crystal & case & method & remark & energy relative to O on the surface [eV] \\
\hline
subsurface O interstitial in TiSi(210) (Si/Ti termination) & axes b < c < a, the most weakly bound atom of an adsorbed layer of 10.3 O atoms/nm² (10 per cell), with the others left on the surface, most stable site up to 2.15 Å deep & rev-vdW-DF2 & this method missed its lab check on pure metals & -0.31 \\
subsurface O interstitial in Ti$_{5}$Si$_{3}$(0001) (Si/Ti termination) & O coverage 10.4 atoms/nm² (5 per cell), most weakly bound atom at its most stable subsurface site within 2.15 Å of the surface, the rest staying adsorbed & BEEF-vdW on rescaled rev-vdW-DF2 geometries & the same calculation in rev-vdW-DF2 missed its lab check on pure metals; reference state: metastable, as a structure with one of the layer's atoms under the surface lies lower & -1.66 \\
interstitial O beneath the Ni-terminated (100) surface of δ-Ni$_{2}$Si & in the b < a < c setting, O surface density 1.9 atoms/nm², most stable site at depth d, 2.15 Å ≤ d ≤ 4.3 Å & RPBE on rescaled rev-vdW-DF2 geometries & the same calculation in rev-vdW-DF2 missed its lab check on pure metals & 2.88 \\
subsurface interstitial O under the W(110) surface & the most weakly bound atom of an adsorbed layer of 5.3 O atoms/nm² (3 per cell), with the others left on the surface, most stable site 2.15 to 4.3 Å deep & rev-vdW-DF2 & this method missed its lab check on pure metals; not fully relaxed & 4.62 \\
Rh(111) with subsurface interstitial O & O coverage 14.2 atoms/nm² (8 per cell), most weakly bound atom at its most stable subsurface site within 2.15 Å of the surface, the rest staying adsorbed & rev-vdW-DF2 & this method missed its lab check on pure metals & 1.37 \\
subsurface O interstitial in tetragonal MoSi$_{2}$(110), Mo/Si-terminated & least tightly bound of 3 adsorbed O per cell (5.6 per nm²), incorporated at its most favorable site 2.15 to 4.3 Å into the slab, with the others kept on the surface & r2SCAN+rVV10 on rescaled rev-vdW-DF2 geometries & the same calculation in rev-vdW-DF2 missed its lab check on pure metals & 4.06 \\
subsurface O interstitial in Al-terminated γ-TiAl(110) & indices of the four-atom cell, the most weakly bound atom of an adsorbed layer of 10.2 O atoms/nm² (7 per cell), with the others left on the surface, most stable site 2.15 to 5 Å deep & rev-vdW-DF2 & this method missed its lab check on pure metals & 0.58 \\
Si-terminated NbSi$_{2}$(10-12) with subsurface interstitial O & least tightly bound of 10 adsorbed O per cell (9.8 per nm²), incorporated at its most favorable site 2.15 to 4.3 Å into the slab, with the others kept on the surface & r2SCAN+rVV10 on rescaled rev-vdW-DF2 geometries & the same calculation in rev-vdW-DF2 missed its lab check on pure metals; the layer reconstructs the surface, and other reconstructions may be lower; reference state: metastable, as a structure with one of the layer's atoms under the surface lies lower & 2.75 \\
subsurface interstitial O under the Si-terminated PtSi(011) surface & axes b < a < c, 1.3 O atoms/nm², most stable site up to 2.37 Å deep & r2SCAN+rVV10 on rescaled rev-vdW-DF2 geometries & the same calculation in rev-vdW-DF2 missed its lab check on pure metals; metastable, as a structure with a displaced host atom lies lower; reference state: metastable, as a structure with a displaced host atom lies lower & 1.55 \\